DFT results

Within r2SCAN+D3(BJ), an ultrathin sheet of NbMo$_4$SSe$_9$ in Cm (2 layers) is found to have an energy of cleavage of 0.5 J/m².

A sheet of HfSe2 in R-3m (4 layers) was studied in SCAN+rVV10, where its energy of cleavage equals 0.3 J/m².

A sheet of In2Sb2Se3Te3 in P1 (2 layers) was studied in rVV10, where its energy of cleavage equals 0.4 J/m².

A sheet of GeAsSe in C2/m (2 layers) was studied in r2SCAN+D3(BJ)-ATM, where its energy of cleavage equals 0.3 J/m².